Calculated properties

DFT-HSE06 run on C₁₇H₁₇ClN₂O₃ (P1̄), substitutional F impurity at the O site, Wyckoff position 2i (0.21, 0.91, 0.35) finished: transition level above valence band (+1/0) = 1.09 eV, transition level below conduction band (+1/0) = 2.39 eV, transition level above valence band (0/-1) = 2.27 eV, transition level below conduction band (0/-1) = 1.21 eV